monoclinic TiOF2 (C2/c, No. 15)
functional: HSE06+BSE
exciton binding energy (lowest direct state): 0.917 eV
EX (lowest bright state): 3.012 eV
n(589 nm) with excitonic effects: 2.451

rhombohedral CaInI3 (R3m, No. 160)
functional: HSE06+BSE
exciton binding energy (lowest direct state): 0.582 eV
EX (lowest bright state): 3.770 eV
n(589 nm) with excitonic effects: 2.331

monoclinic TeO2 (C2/c, No. 15), +1.5% shear strain between [100] and [010]
functional: HSE06+BSE
exciton binding energy (lowest direct state): 0.835 eV
EX (lowest bright state): 4.157 eV
n(589 nm) with excitonic effects: 2.235
lab value: unstrained TeO2 (phase not stated): refractive index 2.35 (visible)

orthorhombic C2N2Te (Cmce, No. 64), at 3 GPa
functional: HSE06+BSE
exciton binding energy (lowest direct state): 1.030 eV
n(589 nm) with excitonic effects: 2.147

monoclinic CaGeCl4 (C2/m, No. 12), on the lattice of CaSnCl4
functional: HSE06+BSE
exciton binding energy (lowest direct state): 0.570 eV
EX (lowest bright state): 3.497 eV
n(589 nm) with excitonic effects: 2.162

scheelite-type SrZnF4
functional: HSE06+BSE
exciton binding energy (lowest direct state): 1.647 eV
EX (lowest bright state): 5.928 eV
onset energy of strong light absorption (abs. coeff. 10/μm): 5.791 eV
R(589 nm): 4.233 %
real part of the complex refractive index at 589 nm: 1.518
lab value: refractive index 1.455 (at 589 nm, mean index of uniaxial crystal)

orthorhombic ScNbO4 (Cmmm, No. 65), +0.8% uniaxial strain along [100]
functional: G0W0+BSE
exciton binding energy (lowest direct state): 0.578 eV
n(589 nm) with excitonic effects: 2.384

hexagonal FeGaO3 (P6_3/mmc, No. 194)
functional: HSE06+BSE
exciton binding energy (lowest direct state): 0.444 eV
EX (lowest bright state): 3.252 eV
R(589 nm): 15.18 %
real part of the complex refractive index at 589 nm: 2.276

SiO2 (P6322), -3% uniaxial strain along [1-100]
functional: HSE06+BSE
exciton binding energy (lowest direct state): 1.340 eV
n(589 nm) with excitonic effects: 1.529
lab value: unstrained SiO2 (quartz, P3121): refractive index 1.552 (single crystal, at 515 nm); unstrained SiO2 (α-quartz, P3121): exciton binding energy 0.6 eV (single crystal, approximate, absorption edge minus first exciton peak)

Ge3AsO4F3 (R3), at 4 GPa
functional: HSE06+BSE
exciton binding energy (lowest direct state): 0.689 eV
EX (lowest bright state): 4.172 eV
n(589 nm) with excitonic effects: 2.166

tetragonal Ba2CaF6 (I4/mmm, No. 139)
functional: HSE06+BSE
exciton binding energy (lowest direct state): 1.144 eV
EX (lowest bright state): 7.190 eV
n(589 nm) with excitonic effects: 1.585

CSe2 (Pa-3), at 1.5 GPa
functional: G0W0+BSE
exciton binding energy (lowest direct state): 1.169 eV
EX (lowest bright state): 2.873 eV
n(589 nm) with excitonic effects: 2.303